DFT results

formula & case & functional & remark & energy relative to the polar orthorhombic Pca2_1 film [meV per formula unit] \\
\hline
P21/c Hf₀.₅Zr₀.₅O₂ with 6.25% of the cations replaced by Si & Hf₁₅Zr₁₅Si₂O₆₄ SQS supercell, one configuration, matched to the polar phase's (001) plane at -2% biaxial strain, own lowest-energy orientation & r2SCAN & not checked against measurements; the monoclinic phase is strongly distorted & -45.6 \\
polar orthorhombic (Pca21) Hf0.5Zr0.5O2 with Ti on 6.25% of the cation sites & clamped to the polar phase's (001) plane at +2% biaxial strain, in its own lowest orientation, one quasi-random Hf15Zr15Ti2O64 cell & PBEsol & not checked against measurements & -11.2 \\
barium-doped ZrO₂ in the polar Pca2_1 phase, Ba on 3.12% of cation sites with compensating V_O on 1.56% of O sites & Zr₃₁BaO₆₃ SQS supercell, one configuration, matched to the polar phase's (001) plane at -1% biaxial strain, own lowest-energy orientation & PBEsol & not checked against measurements & 0.0 \\
antipolar orthorhombic (Pbca) ZrO2 with Sc on 6.25% of the cation sites and compensating vacancies on 1.56% of the O sites & clamped to the polar phase's (001) plane at -2% biaxial strain, in its own lowest orientation, one quasi-random Zr30Sc2O63 cell & LDA & not checked against measurements & -41.4 \\
orthorhombic antipolar HfO₂ (space group No. 61, Pbca) containing aluminum on 6.25% of its cation sites and charge-balancing oxygen vacancies on 1.56% of its O sites & Hf₃₀Al₂O₆₃ SQS supercell, one configuration, matched to the polar phase's (001) plane at -3% biaxial strain, own lowest-energy orientation & HSE06 on r²SCAN+rVV10 geometries & not checked against measurements & -70.0 \\
monoclinic P21/c HfO₂ with 3.12% cation-site Ba doping and 1.56% of O sites vacant for charge compensation & Hf₃₁BaO₆₃ SQS supercell, one configuration, matched to the polar phase's (001) plane at -1% biaxial strain, own lowest-energy orientation & r2SCAN & not checked against measurements & -36.1 \\
orthorhombic antipolar HfO₂ (space group No. 61, Pbca) containing uncompensated oxygen vacancies on 1.56% of the O sublattice & epitaxially matched to polar-phase (001) at -2% in-plane biaxial strain, oriented to minimize its own energy, Hf₃₂O₆₃ cell & r²SCAN+rVV10 & not checked against measurements & -49.1 \\
polar orthorhombic (Pca21) Hf₀.₅Zr₀.₅O₂ with Ce on 6.25% of the cation sites & Hf₁₅Zr₁₅Ce₂O₆₄ SQS supercell, one configuration, matched to the polar phase's (111) plane at +1% biaxial strain, own lowest-energy orientation & PBEsol & not checked against measurements & 0.0 \\
tetragonal (P42/nmc) HfO2 & clamped to the polar phase's (001) plane at -2% biaxial strain, in its own lowest orientation & LDA & the same calculation in r2SCAN+rVV10 missed its lab check & 60.4 \\
antipolar Pbca phase of ZrO₂ & lattice-matched to the polar phase's (111) plane under -2% biaxial strain, in its own preferred orientation by energy & HSE06 on r²SCAN+rVV10 geometries & not checked against measurements & -14.5 \\
HfO₂ in the tetragonal P42/nmc phase with 6.25% cerium substitution on the cation sublattice & Hf₃₀Ce₂O₆₄ SQS supercell, one configuration, matched to the polar phase's (111) plane at +1% biaxial strain, own lowest-energy orientation & r²SCAN+rVV10 & this method missed its lab check; the tetragonal cell is distorted, and is tetragonal only on average & 61.3 \\
P21/c ZrO₂ with 6.25% of the cations replaced by Ti & Zr₃₀Ti₂O₆₄ SQS supercell, one configuration, matched to the polar phase's (111) plane at +2% biaxial strain, own lowest-energy orientation & LDA & not checked against measurements & -15.3 \\
ZrO₂ + 6.25 at.% Ce (cation basis), orthorhombic Pbca, antipolar & Zr₃₀Ce₂O₆₄ SQS supercell, one configuration, matched to the polar phase's (111) plane at +3% biaxial strain, own lowest-energy orientation & r2SCAN & not checked against measurements & 10.9 \\
noncentrosymmetric orthorhombic Pca2₁ polymorph of Hf₀.₅Zr₀.₅O₂ & Hf₁₆Zr₁₆O₆₄ SQS supercell, one configuration, matched to the polar phase's (001) plane at -2% biaxial strain, own lowest-energy orientation & PBEsol & not checked against measurements & -22.6 \\
polar orthorhombic (Pca21) HfO₂ with Si on 6.25% of the cation sites & Hf₃₀Si₂O₆₄ SQS supercell, one configuration, matched to the polar phase's (111) plane at -1% biaxial strain, own lowest-energy orientation & r²SCAN+rVV10 & not checked against measurements & 0.0 \\
monoclinic (P21/c) Hf0.5Zr0.5O2 with Sc on 6.25% of the cation sites and compensating vacancies on 1.56% of the O sites & clamped to the polar phase's (001) plane at -1% biaxial strain, in its own lowest orientation, one quasi-random Hf15Zr15Sc2O63 cell & PBEsol & not checked against measurements & -44.9 \\